Calculated properties

With DD-PBE0 on HSE06 geometries, we obtain for an O–Si defect pair (O_i–Si_Hf) in monoclinic HfO2 (P21/c) (charge +1, spin 1/2, about C1 symmetry, nucleus: Hf with 7 O at 2.05 to 2.21 Å, 2.98 Å from the atom with the most spin) (remark: the isotropic part lacks core polarization) an A_iso(¹⁷⁷Hf) of 7.55 MHz and a ¹⁷⁷Hf anisotropic hyperfine parameter b (A∥ = a + 2b) of 1.71 MHz.